First-principles data

Task: estimate the ωB97X-D3(BJ) result for the first-order saddle point on the gas-phase protolysis pathway from W(OH)3Cl2 + H2O to W(OH)4Cl + HCl (doublet path) (remark: a structure keeps a stray imaginary mode).
Answer: length of the breaking W–Cl bond 2.74 angstrom, MBO of the breaking W–Cl bond 0.39, length of the breaking H–O bond 1.34 angstrom, MBO of the breaking H–O bond 0.27, r_W–O (forming bond) 2.00 angstrom and Mayer bond order of the forming W-O bond 0.78